- HfZr3N4 [C2/m, No. 12], +1.5% uniaxial deformation along [100]: SCAN density of states within about 0.2 eV of the Fermi level 0.307 states/eV per atom
- Ba2Pb2Sb2O [I4/mmm, No. 139]: revTPSS density of states within about 0.2 eV of the Fermi level 0.178 states/eV per atom
- TiMoReS6 [P3m1, No. 156]: r2SCAN+rVV10 density of states within about 0.2 eV of the Fermi level 0.335 states/eV per atom, spin polarisation near the Fermi level 47.26 %, largest spin moment on one atom 0.485 μB
- RhCu4Al5 [C2/m, No. 12], (010)-plane biaxial strain: +4.5%, cell clamped out of plane: r2SCAN+rVV10 density of states within about 0.2 eV of the Fermi level 0.287 states/eV per atom, energy relative to the unstrained cell 51.29 meV/atom, mean in-plane stress, positive in tension 11.72 GPa
- VNbWRu3 [P4mm, No. 99], +1.6% biaxial strain parallel to (001): LDA density of states within about 0.2 eV of the Fermi level 0.968 states/eV per atom
- GeSiC2 [R3m, No. 160], at 4.5 GPa: rev-vdW-DF2 density of states within about 0.2 eV of the Fermi level 0.171 states/eV per atom
- Ti3CrAl2C2 [P3m1, No. 156]: r2SCAN (remark: doubtful: the average over energy may be far from the value at the Fermi level itself, and can even change the other way) density of states within about 0.2 eV of the Fermi level 0.423 states/eV per atom
- V3HfCN3 [P4/mmm, No. 123]: r2SCAN density of states within about 0.2 eV of the Fermi level 0.805 states/eV per atom, spin polarisation near the Fermi level 68.51 %, largest spin moment on one atom 1.544 μB